Calculated properties

At the r²SCAN+rVV10 with HSE06 band edges level, monoclinic LuNbO4(010) on top of tetragonal ZrO2(001) shows a valence-band edge of LuNbO4 above that of ZrO2 of 0.226 eV and a conduction-band edge of LuNbO4 above that of ZrO2 of -0.264 eV. According to r2SCAN, YTa2N4 in No. 63 has a ΔEf of -1.57 eV atom⁻¹. At the r2SCAN level, Co23B6 in Fm-3m shows an in-plane strain for the best simple symmetry-conserving match to (001)-oriented GaAs of 9.3 %. At the HSE06 + spin-orbit coupling level, Ge/In0.3125Ga0.6875As0.6875Sb0.3125 on In0.3125Al0.25Ga0.4375As(110) shows a valence-band edge of Ge above that of In0.3125Ga0.6875As0.6875Sb0.3125 of 0.202 eV and a calculated band gap Eg of Ge of 0.201 eV. At the r²SCAN+rVV10 level, P-62m Pd2Si(0001) on P63mc ZnO(0001)A shows a d_min (film–substrate) of 1.63 Å and an interface dipole Δ of -0.716 eV. Experiment gives the interface of WSe2 with MoS2 a valence band offset of 0.83 eV (in size, atomically thin van der Waals heterostructure, micro-beam XPS and STM/STS) and a conduction band offset of 0.76 eV (WSe2's edge is the higher, stacked monolayer heterobilayer). At the r²SCAN+rVV10 with HSE06 band edges level, hexagonal MoS2(0001) on top of hexagonal WSe2(0001) shows a valence-band edge of MoS2 above that of WSe2 of -0.580 eV and a conduction-band edge of MoS2 above that of WSe2 of -0.549 eV. At the r²SCAN+rVV10 level, bilayer LiAlP2S6 shows a normal stiffness per unit area of 44.8 GPa/nm, a shear stiffness of 13.9 GPa/nm and an interlayer gap measured between outermost atom centers of 2.93 Å. According to r²SCAN+rVV10, the monoclinic As2S3(010)/rhombohedral InGaZnO4(11-20) interface has a work of interfacial separation of 0.512 J/m², a d_min (film–substrate) of 1.77 Å and an interface dipole Δ of 0.442 eV.